Calculated properties

r²SCAN gives YTaN<sub>2</sub>O (100) in Pnma (11.4 Å thick layer) a γ<sub>surf</sub> of 1.63 J m⁻².
LDA predicts that As substituting for Te (site 2 of 4) in Hg2ZnSTe2 in Cm (25% As) has a theoretical E<sub>LUMO</sub> − E<sub>HOMO</sub> of 0.000 eV.
r²SCAN gives the neutral point defect V<sub>N</sub> (site 1 of 2) in Sc<sub>10</sub>Ge<sub>4</sub>N<sub>3</sub> in I4/mmm (34-atom simulation cell, with respect to the elemental phases) a defect formation energy of 4.88 eV.
HSE06 gives ZrMn<sub>2</sub>B<sub>2</sub> in I4/mmm a theoretical electronic band gap of 0.00 eV.